{"compound": "SrCo4O8", "space_group": "C2/m, no. 12", "method": "r2SCAN+U", "mean phonon frequency (Sr) [cm-1]": 118, "mean phonon frequency (Co) [cm-1]": 356, "mean phonon frequency (O) [cm-1]": 505}
{"compound": "CdAlBiTe", "space_group": "R3m, no. 160", "method": "HSE06 + spin-orbit coupling", "undoped Seebeck coefficient (a, 300 K) [μV/K]": -72, "undoped Seebeck coefficient (a, 600 K) [μV/K]": -57, "undoped Seebeck coefficient (a, 900 K) [μV/K]": -57, "undoped Seebeck coefficient (c, 300 K) [μV/K]": -195, "undoped Seebeck coefficient (c, 600 K) [μV/K]": -148, "undoped Seebeck coefficient (c, 900 K) [μV/K]": -128}
{"compound": "Y2MgS4", "space_group": "Cmc21, no. 36", "method": "r²SCAN", "remark": "signs depend on the cell's orientation", "ions' part of the Pockels coefficient (r13) [pm/V]": -1.95, "ions' part of the Pockels coefficient (r33) [pm/V]": 1.35, "ions' part of the Pockels coefficient (r51) [pm/V]": -0.28, "ions' part of the Pockels coefficient (r42) [pm/V]": 0.23, "ions' part of the Pockels coefficient (r23) [pm/V]": -0.13}
{"compound": "Nb2GaC", "space_group": "R3m, no. 160", "method": "r²SCAN", "plasma energy (a) [eV]": 5.5, "plasma energy (c) [eV]": 2.4}